{"compound": "MgRu2Zn", "space_group": "No. 99", "method": "r²SCAN", "plasma frequency [eV]": 2.55, "rms Fermi velocity [×10⁵ m/s]": 3.66, "resistivity times mean free path [×10⁻¹⁶ Ω m²]": 36.5, "lowest plasma frequency [eV]": 1.59, "highest plasma frequency [eV]": 2.91, "resistivity times mean free path along best axis [×10⁻¹⁶ Ω m²]": 27.7}
{"compound": "La2Pt4ZnAs3", "space_group": "No. 115", "method": "r²SCAN", "plasma frequency [eV]": 3.76, "rms Fermi velocity [×10⁵ m/s]": 4.99, "resistivity times mean free path [×10⁻¹⁶ Ω m²]": 18.3, "lowest plasma frequency [eV]": 3.18, "highest plasma frequency [eV]": 4.01, "resistivity times mean free path along best axis [×10⁻¹⁶ Ω m²]": 15.7}
{"compound": "Y6Ge2SiTe3", "space_group": "No. 12", "method": "r2SCAN+rVV10", "plasma frequency [eV]": 1.79, "rms Fermi velocity [×10⁵ m/s]": 5.55, "resistivity times mean free path [×10⁻¹⁶ Ω m²]": 87.0, "lowest plasma frequency [eV]": 1.65, "highest plasma frequency [eV]": 1.88, "resistivity times mean free path along best axis [×10⁻¹⁶ Ω m²]": 80.0}
{"compound": "Rh5IrPt6", "space_group": "No. 71", "method": "r²SCAN", "plasma frequency [eV]": 7.05, "rms Fermi velocity [×10⁵ m/s]": 4.13, "resistivity times mean free path [×10⁻¹⁶ Ω m²]": 4.50, "lowest plasma frequency [eV]": 7.02, "highest plasma frequency [eV]": 7.07, "resistivity times mean free path along best axis [×10⁻¹⁶ Ω m²]": 4.45}
{"compound": "BaRh2Zn2", "space_group": "No. 139", "method": "r²SCAN", "plasma frequency [eV]": 3.54, "rms Fermi velocity [×10⁵ m/s]": 5.34, "resistivity times mean free path [×10⁻¹⁶ Ω m²]": 22.0, "lowest plasma frequency [eV]": 2.96, "highest plasma frequency [eV]": 3.80, "resistivity times mean free path along best axis [×10⁻¹⁶ Ω m²]": 19.8}
{"compound": "MnCu2Zn", "space_group": "Fm-3m", "method": "r²SCAN", "plasma frequency [eV]": 7.76, "rms Fermi velocity [×10⁵ m/s]": 8.58, "resistivity times mean free path [×10⁻¹⁶ Ω m²]": 7.80, "spin polarisation of current [%]": 49}
{"compound": "AuNpI6", "space_group": "No. 12", "method": "r2SCAN+rVV10", "plasma frequency [eV]": 0.56, "rms Fermi velocity [×10⁵ m/s]": 1.40, "resistivity times mean free path [×10⁻¹⁶ Ω m²]": 251, "lowest plasma frequency [eV]": 0.14, "highest plasma frequency [eV]": 0.79, "resistivity times mean free path along best axis [×10⁻¹⁶ Ω m²]": 130}
{"compound": "Y6PtCu5", "space_group": "No. 65", "method": "r²SCAN", "plasma frequency [eV]": 4.32, "rms Fermi velocity [×10⁵ m/s]": 5.21, "resistivity times mean free path [×10⁻¹⁶ Ω m²]": 14.4, "lowest plasma frequency [eV]": 4.24, "highest plasma frequency [eV]": 4.42, "resistivity times mean free path along best axis [×10⁻¹⁶ Ω m²]": 13.7}
{"compound": "Ag5TeO4", "space_group": "C2/m", "method": "r²SCAN", "plasma frequency [eV]": 3.81, "rms Fermi velocity [×10⁵ m/s]": 9.31, "resistivity times mean free path [×10⁻¹⁶ Ω m²]": 32.4, "lowest plasma frequency [eV]": 1.60, "highest plasma frequency [eV]": 5.51, "resistivity times mean free path along best axis [×10⁻¹⁶ Ω m²]": 16.4}
{"compound": "Pt9AuAl2", "space_group": "No. 123", "method": "r²SCAN", "plasma frequency [eV]": 4.63, "rms Fermi velocity [×10⁵ m/s]": 3.88, "resistivity times mean free path [×10⁻¹⁶ Ω m²]": 9.85, "lowest plasma frequency [eV]": 3.26, "highest plasma frequency [eV]": 5.18, "resistivity times mean free path along best axis [×10⁻¹⁶ Ω m²]": 7.97}
{"compound": "La2Pt8Ge", "space_group": "No. 38", "method": "r²SCAN", "plasma frequency [eV]": 3.83, "rms Fermi velocity [×10⁵ m/s]": 5.06, "resistivity times mean free path [×10⁻¹⁶ Ω m²]": 17.8, "lowest plasma frequency [eV]": 3.09, "highest plasma frequency [eV]": 4.57, "resistivity times mean free path along best axis [×10⁻¹⁶ Ω m²]": 12.6}
{"compound": "TaNb2Mn", "space_group": "P4/mmm", "method": "r²SCAN", "plasma frequency [eV]": 5.19, "rms Fermi velocity [×10⁵ m/s]": 3.91, "resistivity times mean free path [×10⁻¹⁶ Ω m²]": 8.02, "lowest plasma frequency [eV]": 3.59, "highest plasma frequency [eV]": 5.82, "resistivity times mean free path along best axis [×10⁻¹⁶ Ω m²]": 6.44}
{"compound": "HfCoGe", "space_group": "No. 62", "method": "r²SCAN", "plasma frequency [eV]": 1.78, "rms Fermi velocity [×10⁵ m/s]": 2.11, "resistivity times mean free path [×10⁻¹⁶ Ω m²]": 36.4, "lowest plasma frequency [eV]": 1.66, "highest plasma frequency [eV]": 1.98, "resistivity times mean free path along best axis [×10⁻¹⁶ Ω m²]": 31.3}
{"compound": "MgPdTe", "space_group": "F-43m", "method": "r²SCAN", "plasma frequency [eV]": 0.60, "rms Fermi velocity [×10⁵ m/s]": 3.15, "resistivity times mean free path [×10⁻¹⁶ Ω m²]": 462}
{"compound": "NdIr2Si2", "space_group": "P4/nmm", "method": "r²SCAN", "plasma frequency [eV]": 4.07, "rms Fermi velocity [×10⁵ m/s]": 4.77, "resistivity times mean free path [×10⁻¹⁶ Ω m²]": 15.4, "lowest plasma frequency [eV]": 2.32, "highest plasma frequency [eV]": 4.71, "resistivity times mean free path along best axis [×10⁻¹⁶ Ω m²]": 12.1}
{"compound": "ScMgCoPt", "space_group": "No. 216", "method": "r²SCAN", "plasma frequency [eV]": 2.72, "rms Fermi velocity [×10⁵ m/s]": 3.66, "resistivity times mean free path [×10⁻¹⁶ Ω m²]": 26.0}
{"compound": "BaCu2Zn3", "space_group": "No. 63", "method": "r²SCAN", "plasma frequency [eV]": 3.87, "rms Fermi velocity [×10⁵ m/s]": 4.63, "resistivity times mean free path [×10⁻¹⁶ Ω m²]": 16.4, "lowest plasma frequency [eV]": 3.56, "highest plasma frequency [eV]": 4.10, "resistivity times mean free path along best axis [×10⁻¹⁶ Ω m²]": 14.6}
{"compound": "Hf4GaSnN2", "space_group": "No. 187", "method": "r²SCAN", "plasma frequency [eV]": 4.85, "rms Fermi velocity [×10⁵ m/s]": 6.29, "resistivity times mean free path [×10⁻¹⁶ Ω m²]": 13.9, "lowest plasma frequency [eV]": 3.34, "highest plasma frequency [eV]": 5.46, "resistivity times mean free path along best axis [×10⁻¹⁶ Ω m²]": 11.6}
{"compound": "Ni6AsP", "space_group": "No. 38", "method": "r²SCAN", "plasma frequency [eV]": 3.98, "rms Fermi velocity [×10⁵ m/s]": 3.08, "resistivity times mean free path [×10⁻¹⁶ Ω m²]": 10.4, "lowest plasma frequency [eV]": 3.34, "highest plasma frequency [eV]": 4.73, "resistivity times mean free path along best axis [×10⁻¹⁶ Ω m²]": 8.21}
{"compound": "BaPd2SnSe4", "space_group": "No. 121", "method": "r2SCAN+rVV10", "plasma frequency [eV]": 1.79, "rms Fermi velocity [×10⁵ m/s]": 4.11, "resistivity times mean free path [×10⁻¹⁶ Ω m²]": 66.2, "lowest plasma frequency [eV]": 1.18, "highest plasma frequency [eV]": 2.03, "resistivity times mean free path along best axis [×10⁻¹⁶ Ω m²]": 54.1}
{"compound": "NaSi17", "space_group": "Fd-3m", "method": "r²SCAN", "plasma frequency [eV]": 1.45, "rms Fermi velocity [×10⁵ m/s]": 3.59, "resistivity times mean free path [×10⁻¹⁶ Ω m²]": 88.5}
{"compound": "UPS", "space_group": "No. 129", "method": "r²SCAN", "plasma frequency [eV]": 3.94, "rms Fermi velocity [×10⁵ m/s]": 5.41, "resistivity times mean free path [×10⁻¹⁶ Ω m²]": 25.8, "lowest plasma frequency [eV]": 0.64, "highest plasma frequency [eV]": 4.80, "resistivity times mean free path along best axis [×10⁻¹⁶ Ω m²]": 17.6}
{"compound": "Y3Au5", "space_group": "No. 189", "method": "r²SCAN", "plasma frequency [eV]": 3.65, "rms Fermi velocity [×10⁵ m/s]": 4.95, "resistivity times mean free path [×10⁻¹⁶ Ω m²]": 19.9, "lowest plasma frequency [eV]": 3.34, "highest plasma frequency [eV]": 4.21, "resistivity times mean free path along best axis [×10⁻¹⁶ Ω m²]": 14.3}
{"compound": "CaMg3Sn2", "space_group": "No. 12", "method": "r²SCAN", "plasma frequency [eV]": 2.32, "rms Fermi velocity [×10⁵ m/s]": 3.92, "resistivity times mean free path [×10⁻¹⁶ Ω m²]": 41.5, "lowest plasma frequency [eV]": 1.92, "highest plasma frequency [eV]": 2.64, "resistivity times mean free path along best axis [×10⁻¹⁶ Ω m²]": 32.4}